Computed values

| formula | space group | method | La spin magnetic moment m_s [μB] |
|---|---|---|---|
| dhcp La | P63/mmc | revPBE | 0.00 |